Computed values

ScCr2AlO6 in R3, rhombohedral, uniaxial strain ε = -0.8% along [0001] by HSE06 → maximum atom-resolved spin moment 2.613 μ_B
LaZnAl in P63mc, hexagonal by r²SCAN → cell length a 4.612 Å, lattice parameter c 7.772 Å, volumetric mass density 5.364 g/cm³, mean nearest-neighbor separation 2.849 Å, shortest center-to-vertex distance in the Zn coordination polyhedron 2.708 Å, longest Zn bond length in the first coordination shell 2.708 Å
ordered In0.8Ga0.2P0.4As0.6 in Cm, monoclinic by r²SCAN → cell length a 21.86 Å, b-axis length 4.189 Å, lattice parameter c 5.925 Å, volumetric mass density 5.186 g/cm³, mean nearest-neighbor separation 2.520 Å, β angle of the conventional unit cell 105.7 degrees
C2H6N10O2 in P-1, triclinic, (001)-plane biaxial strain: -1% by r2SCAN+D3(BJ) → strain energy E_s 0.371 meV atom⁻¹, ⟨σ_∥⟩ (tension positive) -0.713 GPa